First-principles data

| Compound | System | Theory | ⁶⁹Ga quadrupole coupling constant [MHz] | N↑ − N↓ in the atom's Voronoi cell [electrons] |
|---|---|---|---|---|
| gallium mononitride (GaN) | substitutional boron on the gallium site complexed with a native nitrogen interstitial, charge +2, spin 1/2, about Cs symmetry, nucleus: Ga with 4 N at 1.91 to 2.00 Å, 2.78 Å from the atom with the most spin, mean of 4 alike | PBEsol on HSE06 geometries | 30.1 | 0.024 |